According to r2SCAN meta-GGA, the (110) GaIrFeTi surface in F-43m, No. 216 (10.5 Å film) (remark: doubtful) has a workfunction of 4.65 eV.
According to r2SCAN+SOC, the (110) surface of Ti3MoCu2 in P4/mmm (4.4 Å film) has a workfunction of 4.36 eV.